DFT results

Task: estimate the r2SCAN-D4/SMD//B3LYP-D4 result for the aqueous cleavage of the Si-O bond of Si(OH)3-OTi(OH)3 (a cluster model of a silicate of Ti) by water (3 further explicit waters, in pure water, associative path) (remark: this method missed its lab check; the change with temperature is unreliable; the metal has fewer neighbors than in many solids, so may react far more easily than its film; the metal may hold too few waters; forms with a further bridge, which can be much lower, were left out).
Answer: log10(k_Eyring/s⁻¹) per bond at 80 °C in pure water 2.3 and log10(k_Eyring/s⁻¹) per bond at 160 °C in pure water 2.5

Q: What does hybrid DFT (HSE06) give for interstitial Ta in bixbyite In2O3 in Ia-3 (remark: this charge state isn't settled)?
A: The shortest Ta–O bond length, q = +5 is 1.94 Å and the shortest Ta–O bond length, q = +4 is 1.93 Å.

Task: estimate the RPBE//r2SCAN+rVV10 result for the etch step (*O)3Si(CH3) + H2O(g) → (*O)3Si(OH) + CH4(g) (H2O replacing CH3) on a-SiO2 with 4.1 Si-CH3 groups/nm² (at the Si that starts bonded to O at 1.62, O at 1.64, O at 1.67 and C at 1.85 Å, whose 1.85 Å bond breaks, 1.45 nm² cell) (remark: not checked against measurements; one patch of a glass that a learned potential made; one site of one small amorphous model).
Answer: energy of adsorption before reaction (negative = favourable) -0.05 eV

Q: What does r2SCAN+rVV10 give for the etch step *Sr + *OH + HF(g) + NH3(g) → *Sr-F + H2O(g) + NH3(g) (HF turning OH into H2O, with NH3 as the proton's relay, with its F going to Sr) on hydroxylated tetragonal SrTiO3(001), SrO-ended, with 3.3 OH that bridge two Sr and 3.3 lattice OH per nm² (1.21 nm² cell) (remark: not checked against measurements; a barrierless path may exist; a higher saddle may lie on the way; the saddle covers only a later part of the step; the saddle may be that of another motion; the surface is metastable, as it has a lower form)?
A: The Ea from the initial state of the path is 0.03 eV, the ETS relative to the separated reactants is -1.64 eV and the overall barrier height with desorption, max(Ej − Ei) for state j after state i is 1.33 eV.

Task: estimate the PBE0-D3(BJ) result for gaseous SbH2(NH2).
Answer: electric dipole moment 1.03 D, ε_HOMO -7.33 eV, theoretical E_gap (HOMO-LUMO) 6.42 eV, zero point energy 102.3 kJ/mol, absolute entropy at 298 K (standard state) 284 J/(mol K) and harmonic wavenumber of the strongest infrared band 1901 1/cm

Task: estimate the DFT (PBEsol) result for the band of the wag of SiH2 bonded to Cl and Sn (one mode per cell) at the reacting site after the step SiH2Cl2(g) → SiH2Cl* + Cl* (at the two atoms of one dimer (bare Si and bare Sn)) on Si(001)-(2×1) slab with the remaining surface sites passivated by hydrogen (2.4 nm² cell) (remark: not checked against measurements; the product may have lower forms).
Answer: IR intensity per cell from the dynamic dipole normal to the surface 130 km/mol

Q: What does hybrid DFT (HSE06) give for a Hf–vacancy defect pair (Hf_In–Vac_In) in InGaZnO4 (indium gallium zinc oxide) in P2/m (Ga and Zn ordered in rows, charge -1, spin 1/2, on the In site with 6 O at a mean 2.19 Å and the In site with 6 O at a mean 2.19 Å, about C1 symmetry, nucleus: Ga with 5 O at 1.87 to 2.17 Å, 4.8 Å from the atom with the most spin)?
A: The CQ(⁶⁹Ga) is 8.46 MHz, the η is 0.73 and the Voronoi atomic spin population ρ is 0.000 electrons.

Q: What does r2SCAN+rVV10 give for the 180° domain wall on (010) in polar orthorhombic (Pca21) HfO2 (with the tetragonal pattern reversed and the polar layers in register, which is locally Pbca, strained across the polar axis by -3% along a and 0% along b)?
A: The d_mean(Hf) inside a domain is 2.129 Å, the lav(Hf), domain wall is 2.127 Å and the ⟨d(Hf)⟩, saddle point of wall motion is 2.154 Å.

Task: estimate the ωB97M-V//ωB97X-D3(BJ) result for gaseous HfCpH⁻ (anion of: (cyclopentadienyl)hydridohafnium).
Answer: lowest-energy spin multiplicity 2

Q: What does HSE06 on r2SCAN+rVV10 geometries give for a 4-layer stack of MoS2 in AbA CaC BcB CbC stacking (sites lettered from the bottom, anions in capitals) (remark: not checked against measurements)?
A: The valence band maximum at the Γ point with respect to the top-surface vacuum level is -5.739 eV, the wavefunction weight on layer 1 from the bottom at the valence band edge Ev is 18 %, the wavefunction weight on layer 2 from the bottom at the valence band edge Ev is 48 %, the wavefunction weight on layer 3 from the bottom at the valence band edge Ev is 29 %, the wavefunction weight on layer 4 from the bottom at the valence band edge Ev is 5 % and the EC(K) − E_vac,top is -4.214 eV.

Task: estimate the r2SCAN-D4/SMD//B3LYP-D4 result for the hydrolytic scission of the Si–Si bond of the silicon model cluster SiH2(SiH3)-SiH3 in water with assistance from ethylenediamine (EDA) (3 further explicit waters, etchant at 1 mol/L, associative path) (remark: this method missed its lab check).
Answer: ΔGRC relative to isolated reactants (T = 25 °C) 25.1 kJ/mol, activation free energy ΔG‡ from the isolated reactants to TS1 at 25 °C (H transfer with formation of the Si-O bond) 67.6 kJ/mol, Gibbs free energy of the first intermediate (adduct) relative to the separated reactants at 25 °C 60.0 kJ/mol, ΔG_TS2 (Si-Si breaking, T = 25 °C, relative to the free reactants) 75.4 kJ/mol, free energy of intermediate 2, with the bond cleaved and a new group on the centre, relative to the isolated reactants at 25 °C 59.2 kJ/mol and Gibbs energy at 25 °C of the third reaction intermediate (bond broken, new group bonded to the center) minus that of the separated reactants 56.8 kJ/mol

Task: estimate the PBE0-D3(BJ)//ωB97X-D3(BJ) result for dissociative attachment (e + SiCl → Si⁻ + Cl, gas phase) (remark: not checked against measurements).
Answer: Eth (thermochemical, 0 K) 2.97 eV